| formula | space group | method | ⟨d⟩ from the Mo site to its 8 NNs [Å] |
|---|---|---|---|
| Mo7Ni intermetallic | P2/m, monoclinic | DFT (PBEsol) | 2.681 |